Simulation summary

Within r2SCAN, orthorhombic ScTaNi2Al2 intermetallic (space group No. 36) (partner: sapphire(0001)) is found to have a work of adhesion to sapphire(0001) by r2SCAN of 2.93 J/m² and a wetting ratio with sapphire(0001) by r2SCAN of 0.81.
Within r2SCAN, hexagonal hafnium zirconium beryllium germanide (Hf3Zr3BeGe2) (space group No. 189) (partner: sapphire(0001)) is found to have a work of adhesion to sapphire(0001) by r2SCAN of 1.73 J/m² and a wetting ratio with sapphire(0001) by r2SCAN of 0.43.
YRe4P2 (space group P42/mnm) (partner: sapphire(0001)) was studied in r2SCAN, where its work of adhesion to sapphire(0001) by r2SCAN equals 1.44 J/m² and its wetting ratio with sapphire(0001) by r2SCAN equals 0.29.
Mo2Be3B2 (space group C2/m) was studied in r2SCAN, where its work of adhesion to sapphire(0001) by r2SCAN equals 1.86 J/m² and its wetting ratio with sapphire(0001) by r2SCAN equals 0.40.
Within r2SCAN, cubic hafnium titanium iron antimonide (HfTi3Fe4Sb4) (space group No. 215) (partner: sapphire(0001)) is found to have a work of adhesion to sapphire(0001) by r2SCAN of 2.28 J/m².
Within r2SCAN, HfTa3Ni3Al5 (space group Cm) is found to have a work of adhesion to sapphire(0001) by r2SCAN of 2.31 J/m².